Computed values

Pd<sub>3</sub>As<sub>2</sub>S<sub>6</sub> in No. 164 by rev-vdW-DF2 => atomic volume 20.1 A^3/atom
HfWO5 in P4/nmm by r2SCAN+rVV10 => magnetic moment 0.00 μ_B/atom
Al<sub>2</sub>GeSb<sub>2</sub> in No. 109 by r2SCAN+rVV10 => computed bandgap 0.53 eV
Ga<sub>2</sub>ZnS<sub>4</sub>(111) surface in No. 227 by r²SCAN (remark: may be polar) => surface formation energy 0.92 J/m^2
Al<sub>2</sub>Mg<sub>2</sub>O<sub>5</sub> in No. 12 by r²SCAN => atomic volume 9.4 A^3/atom
melilite-type Be<sub>2</sub>Y<sub>2</sub>SiO<sub>7</sub> by r²SCAN => mass density 4.42 g/cc, formation energy with respect to competing phases -18 meV atom⁻¹, cohesive energy of the solid 6.81 eV/atom; vs experiment: density 4280 kg/m³
BeZnLi<sub>4</sub>O<sub>4</sub> in No. 121 by r²SCAN => rigidity modulus 79 GPa, Young's modulus of elasticity 195 GPa
Sr3Ti2TcO9 in C2/c by r2SCAN+U => computed bandgap 1.07 eV